Calculated properties

crystal & symmetry & functional & result \\
\hline
Al2WV3C2 & P3m1 & r2SCAN meta-GGA & stiffness coefficient c11 365 GPa; stiffness coefficient c12 82.5 GPa; stiffness coefficient c13 132 GPa; stiffness coefficient c33 344 GPa; stiffness coefficient c44 159 GPa; stiffness coefficient c14 0.7 GPa \\
ZnCs2Po2 & Ibam & r2SCAN with spin–orbit coupling & hole-band spin splitting 0.00 meV; valence-band spin-splitting coefficient α 0.00 eV Å; conduction-band spin splitting 0.00 meV; SOC-induced spin-splitting parameter α (conduction band) 0.00 eV Å \\
In3AuK & I4mm & r2SCAN meta-GGA & Au-5d N(EF) per eV per Au atom 0.087; In-5s N(EF) per eV per In atom 0.084; In-5p N(EF) per eV per In atom 0.56 \\
CaPdGeO5 & C2/c & r2SCAN meta-GGA & conduction-band effective mass 0.99 m₀ \\